First-principles data

Ca2Ir3O8(0001) slab [R-3m, no. 166], outermost layer Ca, subsurface 3 O / DFT (r2SCAN) / surface formation energy 0.88 J/m2
MgCd2Se3(0 1 0) slab [Imm2, no. 44], outermost layer CdSe, subsurface MgSe / r2SCAN+rVV10 / surface formation energy 0.49 J/m2
TaVO4(1 0 -1) slab [P2_1/c, no. 14], outermost layer 2 O, subsurface TaV / r2SCAN+U / surface formation energy 1.33 J/m2
TaMoN(1 0 0) slab [P4/nmm, no. 129], outermost layer a half layer of TaMoN, subsurface TaMoN / DFT (r2SCAN) / surface formation energy 3.25 J/m2